Simulation summary

| Crystal | Space group | Case | Functional | Result |
|---|---|---|---|---|
| CaOs4Sb12 skutterudite | - | - | G0W0 from r2SCAN | τ_e at 2 eV (G₀W₀) 12.1 fs; electron IMFP at 2 eV (G0W0) 2.6 nm; electron IMFP at 5 eV (G0W0) 1.3 nm; inelastic lifetime τ of 2 eV holes in the G0W0 approximation 3.6 fs; inelastic mean free path (IMFP) of 2 eV holes from G₀W₀ 1.2 nm |
| Zr4CN | Imma | start: r²SCAN | G0W0 from r2SCAN | τ_e at 2 eV (G₀W₀) 4.8 fs; electron IMFP at 2 eV (G0W0) 1.7 nm; inelastic lifetime τ of 2 eV holes in the G0W0 approximation 3.1 fs; inelastic mean free path (IMFP) of 2 eV holes from G₀W₀ 0.9 nm; electron IMFP at 5 eV (G0W0) 0.4 nm |
| HfTi2C | Cmmm | - | G0W0 from r2SCAN | τ_e at 2 eV (G₀W₀) 4.4 fs; electron IMFP at 2 eV (G0W0) 1.5 nm; electron IMFP at 5 eV (G0W0) 0.3 nm; inelastic lifetime τ of 2 eV holes in the G0W0 approximation 2.6 fs; inelastic mean free path (IMFP) of 2 eV holes from G₀W₀ 0.7 nm |
| parkerite-type Rh3Bi2S2 | - | - | G0W0 from r2SCAN | τ_e at 2 eV (G₀W₀) 6.7 fs; electron IMFP at 2 eV (G0W0) 2.5 nm; electron IMFP at 5 eV (G0W0) 1.87 nm; inelastic lifetime τ of 2 eV holes in the G0W0 approximation 4.2 fs; inelastic mean free path (IMFP) of 2 eV holes from G₀W₀ 0.6 nm |
| B2 TiC | - | - | G0W0 from r2SCAN | τ_e at 2 eV (G₀W₀) 5.0 fs; electron IMFP at 2 eV (G0W0) 2.2 nm; electron IMFP at 5 eV (G0W0) 0.5 nm; inelastic lifetime τ of 2 eV holes in the G0W0 approximation 3.0 fs; inelastic mean free path (IMFP) of 2 eV holes from G₀W₀ 1.83 nm |
| Co5Ga | C2/m | start: r²SCAN | G0W0 from r2SCAN | τ_e at 2 eV (G₀W₀) 2.6 fs; electron IMFP at 2 eV (G0W0) 1.79 nm; inelastic lifetime τ of 2 eV holes in the G0W0 approximation 3.8 fs; inelastic mean free path (IMFP) of 2 eV holes from G₀W₀ 0.6 nm; electron IMFP at 5 eV (G0W0) 1.4 nm; hot-electron mean free path ratio (majority/minority spin) at 2 eV from one-shot GW 13.9 |
| SrPdTl2 | Cmcm | - | G0W0 from r2SCAN | τ_e at 2 eV (G₀W₀) 8.5 fs; electron IMFP at 2 eV (G0W0) 4.8 nm; electron IMFP at 5 eV (G0W0) 0.8 nm; inelastic lifetime τ of 2 eV holes in the G0W0 approximation 9.4 fs; inelastic mean free path (IMFP) of 2 eV holes from G₀W₀ 2.4 nm |
| CaSn2As2 | R-3m | - | G0W0 from r2SCAN | τ_e at 2 eV (G₀W₀) 19.6 fs; electron IMFP at 2 eV (G0W0) 9.8 nm; electron IMFP at 5 eV (G0W0) 1.6 nm |
| Nb5Ga3 | I4/mcm | - | G0W0 from r2SCAN | τ_e at 2 eV (G₀W₀) 6.7 fs; electron IMFP at 2 eV (G0W0) 1.73 nm; electron IMFP at 5 eV (G0W0) 0.5 nm; inelastic lifetime τ of 2 eV holes in the G0W0 approximation 5.3 fs; inelastic mean free path (IMFP) of 2 eV holes from G₀W₀ 1.0 nm |
| Ta5N6 | P63/mcm | - | G0W0 from r2SCAN | τ_e at 2 eV (G₀W₀) 3.9 fs; electron IMFP at 2 eV (G0W0) 1.0 nm; electron IMFP at 5 eV (G0W0) 0.6 nm; inelastic lifetime τ of 2 eV holes in the G0W0 approximation 9.3 fs; inelastic mean free path (IMFP) of 2 eV holes from G₀W₀ 3.6 nm |
| YRuCu | Pnma | start: r²SCAN | G0W0 from r2SCAN | τ_e at 2 eV (G₀W₀) 6.1 fs; electron IMFP at 2 eV (G0W0) 2.1 nm; inelastic lifetime τ of 2 eV holes in the G0W0 approximation 2.0 fs; inelastic mean free path (IMFP) of 2 eV holes from G₀W₀ 0.3 nm; electron IMFP at 5 eV (G0W0) 0.43 nm |
| Ba2RhAu | Amm2 | - | G0W0 from r2SCAN | τ_e at 2 eV (G₀W₀) 4.93 fs; electron IMFP at 2 eV (G0W0) 1.6 nm; electron IMFP at 5 eV (G0W0) 0.6 nm; inelastic lifetime τ of 2 eV holes in the G0W0 approximation 1.7 fs; inelastic mean free path (IMFP) of 2 eV holes from G₀W₀ 0.3 nm |
| ZrTi2Sb | Cmcm | - | G0W0 from r2SCAN | τ_e at 2 eV (G₀W₀) 5.3 fs; electron IMFP at 2 eV (G0W0) 0.9 nm; electron IMFP at 5 eV (G0W0) 0.3 nm; inelastic lifetime τ of 2 eV holes in the G0W0 approximation 3.8 fs; inelastic mean free path (IMFP) of 2 eV holes from G₀W₀ 0.7 nm |
| LiZrS2 | R-3m | - | G0W0 from r2SCAN | τ_e at 2 eV (G₀W₀) 1.82 fs; electron IMFP at 2 eV (G0W0) 0.9 nm; electron IMFP at 5 eV (G0W0) 0.9 nm |
| ZrGeSi | Cmcm | - | G0W0 from r2SCAN | τ_e at 2 eV (G₀W₀) 13.6 fs; electron IMFP at 2 eV (G0W0) 7.9 nm; electron IMFP at 5 eV (G0W0) 1.2 nm; inelastic lifetime τ of 2 eV holes in the G0W0 approximation 16.7 fs; inelastic mean free path (IMFP) of 2 eV holes from G₀W₀ 7.9 nm |
| InHf3N2 | P63/mmc | - | G0W0 from r2SCAN | τ_e at 2 eV (G₀W₀) 9.0 fs; electron IMFP at 2 eV (G0W0) 4.4 nm; electron IMFP at 5 eV (G0W0) 0.7 nm; inelastic lifetime τ of 2 eV holes in the G0W0 approximation 4.6 fs; inelastic mean free path (IMFP) of 2 eV holes from G₀W₀ 2.2 nm |
| ordered W0.25Mo0.75 | Fm-3m | - | G0W0 from r2SCAN | τ_e at 2 eV (G₀W₀) 12.3 fs; electron IMFP at 2 eV (G0W0) 6.1 nm; electron IMFP at 5 eV (G0W0) 1.6 nm; inelastic lifetime τ of 2 eV holes in the G0W0 approximation 14.6 fs; inelastic mean free path (IMFP) of 2 eV holes from G₀W₀ 7.5 nm |
| beta-MoB | Cmcm | - | G0W0 from r2SCAN | τ_e at 2 eV (G₀W₀) 7.1 fs; electron IMFP at 2 eV (G0W0) 2.9 nm; electron IMFP at 5 eV (G0W0) 1.0 nm; inelastic lifetime τ of 2 eV holes in the G0W0 approximation 9.7 fs; inelastic mean free path (IMFP) of 2 eV holes from G₀W₀ 5.1 nm |
| YCu4P3 | P4/nmm | - | G0W0 from r2SCAN | τ_e at 2 eV (G₀W₀) 11.9 fs; electron IMFP at 2 eV (G0W0) 4.8 nm; electron IMFP at 5 eV (G0W0) 1.3 nm; inelastic lifetime τ of 2 eV holes in the G0W0 approximation 10.2 fs; inelastic mean free path (IMFP) of 2 eV holes from G₀W₀ 3.3 nm |
| ZrNb3C4 | R-3m | - | G0W0 from r2SCAN | τ_e at 2 eV (G₀W₀) 8.0 fs; electron IMFP at 2 eV (G0W0) 3.7 nm; electron IMFP at 5 eV (G0W0) 1.5 nm; inelastic lifetime τ of 2 eV holes in the G0W0 approximation 12.8 fs; inelastic mean free path (IMFP) of 2 eV holes from G₀W₀ 9.2 nm |
| Y2Si3 | Imm2 | - | G0W0 from r2SCAN | τ_e at 2 eV (G₀W₀) 7.5 fs; electron IMFP at 2 eV (G0W0) 4.1 nm; electron IMFP at 5 eV (G0W0) 0.78 nm; inelastic lifetime τ of 2 eV holes in the G0W0 approximation 6.0 fs; inelastic mean free path (IMFP) of 2 eV holes from G₀W₀ 2.4 nm |
| CaRhAs2 | Pnma | - | G0W0 from r2SCAN | τ_e at 2 eV (G₀W₀) 5.07 fs; electron IMFP at 2 eV (G0W0) 4.2 nm; electron IMFP at 5 eV (G0W0) 0.7 nm; inelastic lifetime τ of 2 eV holes in the G0W0 approximation 7.0 fs; inelastic mean free path (IMFP) of 2 eV holes from G₀W₀ 2.3 nm |
| CaAu4Ge2 | Cmmm | start: r²SCAN | G0W0 from r2SCAN | τ_e at 2 eV (G₀W₀) 13.9 fs; electron IMFP at 2 eV (G0W0) 9.1 nm; inelastic lifetime τ of 2 eV holes in the G0W0 approximation 9.6 fs; inelastic mean free path (IMFP) of 2 eV holes from G₀W₀ 5.5 nm; electron IMFP at 5 eV (G0W0) 1.7 nm |
| BaAuP | P63/mmc | - | G0W0 from r2SCAN | τ_e at 2 eV (G₀W₀) 13.9 fs; electron IMFP at 2 eV (G0W0) 6.1 nm; electron IMFP at 5 eV (G0W0) 1.9 nm; inelastic lifetime τ of 2 eV holes in the G0W0 approximation 12.4 fs; inelastic mean free path (IMFP) of 2 eV holes from G₀W₀ 4.6 nm |